Simulation summary

In2NAs (R3m) was studied in PET-OMat-S (machine-learned potential) (remark: without LO-TO splitting), where its maximum zone-center phonon frequency (no LO-TO splitting) equals 450 cm⁻¹.
BaB2PbO6 (R-3) was studied in DFT (r2SCAN) (remark: without LO-TO splitting), where its maximum zone-center phonon frequency (no LO-TO splitting) equals 1213 cm⁻¹.
D022 VPt₃ (+1.5% uniaxial deformation along [110]) was studied in DFT (PBEsol) (remark: without LO-TO splitting), where its maximum zone-center phonon frequency (no LO-TO splitting) equals 182 cm⁻¹.
Within DFT (r2SCAN), CoIrGe₂ (Pmn2₁, orthorhombic) (-1% uniaxial deformation along [010]) (remark: without LO-TO splitting) is found to have a maximum zone-center phonon frequency (no LO-TO splitting) of 286 cm⁻¹.
Within DFT (PBEsol), GaAl2N2P (Cm) (remark: without LO-TO splitting) is found to have a maximum zone-center phonon frequency (no LO-TO splitting) of 673 cm⁻¹.
Within DFT (PBEsol), CsRbCaF4 (I4mm) (remark: without LO-TO splitting) is found to have a maximum zone-center phonon frequency (no LO-TO splitting) of 400 cm⁻¹.
Within PET-OMAD-S (machine-learned potential), MgHg2Cd2S5 (Imm2) (on the lattice of MgHg2Zn2S5) (remark: without LO-TO splitting) is found to have a maximum zone-center phonon frequency (no LO-TO splitting) of 417 cm⁻¹.
CdZn₃Se₃Te (R3m, rhombohedral) was studied in DFT (LDA) (remark: without LO-TO splitting), where its maximum zone-center phonon frequency (no LO-TO splitting) equals 214 cm⁻¹.
Within DFT (PBEsol), MoCu₂Ag (P4/mmm, tetragonal) (remark: without LO-TO splitting) is found to have a maximum zone-center phonon frequency (no LO-TO splitting) of 237 cm⁻¹.
wurtz-stannite Cu₂CdSiS₄ (-1.5% uniaxial deformation along [010]) was studied in DFT (PBEsol) (remark: without LO-TO splitting), where its maximum zone-center phonon frequency (no LO-TO splitting) equals 515 cm⁻¹.
TaCr2 (Fd-3m) (-2% uniaxial strain along [111]) was studied in PET-OMAD-S (machine-learned potential) (remark: without LO-TO splitting), where its maximum zone-center phonon frequency (no LO-TO splitting) equals 377 cm⁻¹.
Cs₂TiBr₄Cl₂ (I4/mmm, tetragonal) was studied in optB88-vdW (remark: without LO-TO splitting), where its maximum zone-center phonon frequency (no LO-TO splitting) equals 325 cm⁻¹.